Calculated properties

gas-phase dissociation IrCp(vtms)(CO)⁺ → IrCp(CO)⁺ + SiMe3(vinyl), vtms: vinyltrimethylsilane by ωB97M-V//ωB97X-D3(BJ) (remark: not checked against measurements) -> dissociation energy at 0 K 2.70 eV
AlN, Al-site Pt (PtAl), charge +1, spin 1, about C3v symmetry, nucleus: N with 4 Al at 1.87 to 1.90 Å, 4.79 Å from the atom with the most spin, mean of 6 alike by DD-PBE0 on HSE06 geometries -> isotropic ¹⁴N hyperfine coupling a 1.18 MHz, axial ¹⁴N hyperfine coupling b (A∥ = a + 2b) 0.50 MHz, quadrupole coupling eQVzz/h of ¹⁴N -0.13 MHz, net spin on the atom (in its Voronoi cell) 0.016 electrons
V_O–N pair near the monoclinic HfO2(001)/amorphous SiO2 heterointerface, 2.5 Å from interface 1 in m-HfO2 by HSE06 (remark: one site in one model; includes a wider rearrangement of the stack; not checked against measurements) -> binding energy (positive if bound) relative to a free N atom (Fermi level at the VBM of monoclinic HfO2) 4.26 eV
SiClCH3 adsorbate on the Co/Si-terminated CoSi2(110) facet by optB88-vdW//rev-vdW-DF2 (remark: the same calculation in rev-vdW-DF2 missed its lab check) -> formation energy (against CH4(g), SiH4(g), HCl(g) and H2(g)) -1.41 eV
MgO, Mg-site Hf (HfMg), M_tot = 0 μ_B at q = +2, M_tot = 1 μ_B at q = +1 by HSE06 (remark: from an extrapolated curve; such barriers missed their lab check, and real ones can be far lower) -> classical capture barrier from the configuration-coordinate curves (electron capture at charge +2) 0.02 eV, Marcus capture barrier (electron capture at charge +2) 0.02 eV
C substituting for O in amorphous HfO2 sandwiched between Ru(0001) electrodes, N = 10.5×10¹³ cm⁻², a-HfO2 site coordinated to 3 Hf, 9.2 Å from the electrode's outermost plane at interface 1 by LAK (remark: one site in one model; includes a wider rearrangement of the stack; a lone defect's would differ; far spins add noise; not checked against measurements) -> formation energy at the electrode's Fermi level (against graphite and O2 molecules) 7.36 eV
hcp Ru (20-21)[1-210] symmetric tilt grain boundary containing Ni, area per solute atom of 0.72 nm² by PBEsol (remark: the same calculation in r2SCAN missed its lab check) -> segregation energy from a substitutional site in bulk Ru (negative if bound) (most stable site) -0.43 eV
clean tantalum (110) surface, ordered monolayer of the phosphonic acid C11H25O3P (R-PO(OH)2 → RPO3H* + ½ H2, R = undecyl) by BEEF-vdW on rev-vdW-DF2 geometries (remark: this kind of calculation missed its lab check) -> packing density with the lowest energy per molecule (out of 3.72, 4.35 and 5.21) 4.35 molecules/nm²
2H-WSe2 (P6_3/mmc), pair made of Se-site N and W-site Re (NSe–ReW), 2H polytype, at the measured lattice, charge 0, atom: N with 2 W at 2.02 Å and 1 Re at 2.03 Å, part of the defect by PBEsol ΔSCF on r²SCAN geometries (remark: such values missed their lab check) -> core-level N 1s binding-energy shift (relative to N on Se's site at charge -1) 0.57 eV
Si3N4/GaN (polar faces), N atom (bonded to 4 Si at 1.78 to 1.96 Å; 2.1 Å from the defect's centre; 4.1 Å into the amorphous Si3N4 from the interface at the N face (000-1) of GaN) at an N vacancy (charge +3; 4.0 Å into the amorphous Si3N4 from the interface at the N face (000-1) of GaN) in a stack by r²SCAN ΔSCF on HSE06 geometries (remark: atoms' shifts narrowly missed their lab check; one small model of the interface) -> core-level N 1s binding-energy shift (relative to the same atom without the defect) 2.72 eV
gaseous ZnMe(hfac), name: (hexafluoroacetylacetonato)(methyl)zinc by binary-encounter-Bethe (BEB) theory on G0W0 levels//ωB97X-D3(BJ) (remark: not checked against measurements) -> total electron-impact ionization cross section at 100 eV 23.3 Å², total electron-impact ionization cross section at 200 eV 21.1 Å², total electron-impact ionization cross section at 500 eV 13.9 Å², total electron-impact ionization cross section at 1000 eV 8.90 Å²
4H-SiC, pair made of Si-site Ge and Si-site Ge (GeSi–GeSi), 4H phase, q = 0, Si lattice site with 4 Si–C distances of 1.89–1.90 Å by r2SCAN (remark: such values missed their lab check) -> initial-state C 1s binding-energy shift from the perfect crystal (one atom 1.2 Å from the defect's centre) 0.25 eV, initial-state C 1s binding-energy shift from the perfect crystal (mean over 4 atoms 2.5 Å from the defect's centre) 0.15 eV, initial-state Si 2p binding-energy shift from the perfect crystal (one atom 2.7 Å from the defect's centre) -0.08 eV, initial-state C 1s binding-energy shift from the perfect crystal (mean over 2 atoms 3.3 Å from the defect's centre) 0.08 eV, initial-state Si 2p binding-energy shift from the perfect crystal (mean over 5 atoms 4.1 Å from the defect's centre) -0.03 eV, initial-state Si 2p binding-energy shift from the perfect crystal (mean over 2 atoms 4.6 Å from the defect's centre) -0.07 eV